tetragonal Sc2RuPd (P4/mmm) / v2-sregTM / computed VBM–CBM gap 0.00 eV